DFT results

Pt2PdRh3La3Ca3 (C2) was studied in BEEF-vdW, where its heat of formation equals -0.80 eV per atom. Al3GaN3P (Amm2) was studied in LDA, where its computed band gap equals 0.00 eV. Within PBEsol, Sn2ZnPb2S5 (R-3m) (constrained to the Pb2CdSn2S5 lattice) is found to have a density of states within about 0.2 eV of the Fermi energy of 0.031 states/eV per atom. Within vdW-DF2, Sn3TeS3Se2 (P3m1) is found to have an average volume per atom of 28.9 Å^3/atom. Al2AuNb (P4/mmm) (under biaxial strain of -2% in the (100) plane) was studied in r²SCAN+SOC, where its average volume per atom equals 15.7 Å^3/atom. Within PBEsol, In4As2PSb (I-4) (remark: without LO-TO splitting) is found to have a highest optical phonon frequency at Γ of 293 1/cm. Within MACE-MPA-0+D3(BJ) (machine-learned potential), HfZnSc2O6 (R3) is found to have a stiffness matrix element C44 of 57.97 GPa, a Poisson's ratio from the Hill-averaged bulk and shear moduli of 0.328, a polycrystalline longitudinal sound velocity of 6.302 km/s, a polycrystalline shear wave velocity of 3.190 km/s and a Debye temperature derived from elastic moduli of 468.7 K. Within PET-OMat-S (machine-learned potential), LaHgHfAs3 (P21/m) is found to have a bulk modulus B0 of 60 GPa.